{"formula": "ZnSnO3", "sg": "C2/m", "case": "-3% uniaxial strain along [001]", "xc": "rigid-ion Morse (force field)", "volume [Å^3/atom]": 12.0}
{"formula": "AsSbSeTe2", "sg": "P2_1/m, No. 11", "xc": "DFT (LDA)", "formation energy from the elements [eV per atom]": -0.12}